Simulation summary

AlSbO4·H2O (P-1) | r²SCAN | mass per unit volume 4.11 g cm⁻³ | energy relative to competing phases 160 meV atom⁻¹ | energy of cohesion 4.49 eV atom⁻¹
trigonal Ru2ZnO6 (P321) | r²SCAN | mass per unit volume 6.58 g cm⁻³ | energy relative to competing phases 45 meV atom⁻¹ | energy of cohesion 4.61 eV atom⁻¹ | electronic DOS g(EF) 0.10 per eV per atom
orthorhombic ZnCd2Se3 (Imm2) | r2SCAN+rVV10 | mass per unit volume 5.56 g cm⁻³ | energy relative to competing phases 8 meV atom⁻¹ | energy of cohesion 2.83 eV atom⁻¹
K2NiF4-type MnSr2O4 | r²SCAN | mass per unit volume 5.47 g cm⁻³ | energy relative to competing phases -5 meV atom⁻¹ | energy of cohesion 5.37 eV atom⁻¹